Compound, System, Method, Remark, Result
glassy Si₄O₅N₂, one CO molecule, PBE0-D3(BJ) on r²SCAN+rVV10 geometries, "not checked against measurements; a learned potential made the glass; for the intact gas, which may also react with the glass; in some cells a lower site may be missing", "median of ETS − E_min for diffusion over 5 cells (TS: highest point of the easiest path through the glass, min: lowest-energy site) 1.94 eV"
hydrogenated amorphous silicon nitride (SiN:H) with 20% H (modelled as Si44N62H26), "one Xe atom, at one cell's bottleneck, in a ring of 7 Si and 7 N atoms, centred 1.38 Å from the nearest atom of the undisturbed glass, closest contact Xe to H 2.28 Å", rev-vdW-DF2 on r²SCAN+rVV10 geometries, not checked against measurements; the glass is a bond-switching model; bonds of the glass change; counted from a lower form of the glass, "percolation barrier for diffusion through the glass, measured from the deepest site 5.33 eV"